Simulation summary

Task: estimate the harmonic phonons in HSE06 (with PBEsol+U's Born charges) result for SnV2O6 (P42/mnm) (element: O).
Answer: HSE06 rms displacement of O along one axis at 0 K 0.0524 Å and HSE06 rms displacement of O along one axis at 298 K 0.069 Å